Computed values

[DFT-PBEsol] La2Cu2SbP (P-6m2): frequency of the lowest Γ-point optical mode (negative values denote imaginary frequencies) = 26.45 1/cm, ρ_ph(300 K) in the ab plane = 73.43 μΩ cm, phonon resistivity ρ_ph parallel to c at T = 300 K = 213.4 μΩ cm, electron-phonon coupling strength λ = 0.733, electron mean free path at 300 K = 1.877 nm